Simulation summary

Within r²SCAN+SOC, trigonal Mg-Y-Al-Pb compound MgYAlPb2 in #156 is found to have a calculated band gap of 0.00 eV.